Computed values

r2SCAN meta-GGA predicts that neutral antisite cobalt on the niobium sublattice in Heusler AlCo$_2$Nb in #225 (32-atom simulation cell) (remark: doubtful: the average over energy may be far from the value at the Fermi level itself, and can even change the other way) has a spin polarization P close to the Fermi level of 47.97 %.
SevenNet-0 (machine-learned potential) predicts that intermetallic Nb$_4$Co$_3$IrPb$_4$ in #215 has a transverse sound velocity v$_t$ of the polycrystalline aggregate of 1.375 km s⁻¹ and an elastic-constant Debye temperature T$_D$ of 173.5 K.
r2SCAN+SOC gives Sc$_3$SeS$_2$(001) surface in #71 (22.2 Å thin film) a DOS within ~0.2 eV of E$_F$ of 0.620 states/eV per atom.
DFT (PBEsol) gives a neutral boron vacancy (site 2 of 2) in HgB$_4$O$_7$ in #31 (48-atom simulation cell) a total magnetic moment per cell of 3 μ_B and a largest single-site spin moment (m$_{max}$) of 0.500 μ_B.
SCAN+rVV10 gives the (100) surface of MoNi5 in Cmmm (7.1 Å film) a workfunction of 4.88 eV.
r2SCAN meta-GGA predicts that a germanium substitutional on silicon (10-fold site) in Co$_2$AuSi$_4$ (cobalt gold silicide) in #166 (1-in-16 replacement) has a DOS within ~0.4 eV of E$_F$ of 0.380 states/eV per atom.
r2SCAN meta-GGA gives intermetallic TiCu$_2$(10$\bar{1}$0) surface in #191 (14.5 Å thin film) a workfunction of 4.82 eV.
DFT-LDA predicts that AlRbPH in #186 has an electron effective mass m* of 0.45 m_e.